DFT-r2SCAN gives the (W_{Mo} + V_{S}) complex in molybdenite (molybdenum disulphide) in No. 194 (2H stacking, cell parameters taken from experiment, defect charge 0) a Mo Bader charge averaged over 2 atoms located 2.5 Å from the center of the defect of 1.09 e, a S Bader charge averaged over 3 atoms located 2.5 Å from the center of the defect of -0.66 e, a S Bader charge averaged over 2 atoms located 3.3 Å from the center of the defect of -0.64 e, a S Bader charge averaged over 2 atoms located 3.4 Å from the center of the defect of -0.63 e, a Mo Bader charge averaged over 2 atoms located 3.4 Å from the center of the defect of 1.23 e and a S Bader charge averaged over 4 atoms located 4.0 Å from the center of the defect of -0.62 e.
r²SCAN on r²SCAN+rVV10 geometries predicts that a Mo atom (bonded to O and 4 Cl, and to O of the surface) of intact adsorbed MoOCl4 on (110) surface of molybdenum with a 2×1 superstructure of oxygen in threefold hollows at half-monolayer coverage (0.89 nm⁻² coverage) (remark: partly dissociated, with a bond stretched by over 18%; at best metastable, as a reacted form is lower) has a ground-state Bader charge of Mo of 1.92 e, a q_Bader(Mo) with the core hole (hole charge included) of 1.62 e, an on-site spin magnetic moment μ_s of Mo (ground state, no core hole) of 1.56 μ_B, a local spin moment m_s(Mo) with the core hole present of 2.21 μ_B and a number of electrons gained by the adsorbate on core-hole formation from Bader analysis, which overestimates the charge transfer of 1.05.